Computed values

| Crystal | Space group | Case | Theory | Remark | A_iso(¹³C) [MHz] | Anisotropic ¹³C HFC A_aniso (A∥ = A_iso + 2A_aniso) [MHz] | Spin-up minus spin-down electron count in the atom's Voronoi cell [electrons] |
|---|---|---|---|---|---|---|---|
| diamond (C) | - | substitutional beryllium impurity adjacent to a substitutional beryllium impurity, charge 0, spin 1, about C3v symmetry, nucleus: C with 3 C at 1.50 to 1.57 Å and 1 Be at 1.60 Å, 2.99 Å from the atom with the most spin, mean of 3 alike | PBEsol on HSE06 geometries | - | 8.83 | 4.68 | 0.072 |
| 4H-SiC | P63mc | Mg on Si's site next to Sc on Si's site, 4H polytype, charge -1, spin 1, on the hexagonal site of Si and the quasi-cubic site of Si, about C1 symmetry, nucleus: C with 2 Si at 1.80 to 1.81 Å, 1 Mg at 2.09 Å and 1 Sc at 2.10 Å, with the most spin | PBEsol on HSE06 geometries | the ground state is unsure | 16.2 | 20.2 | 0.453 |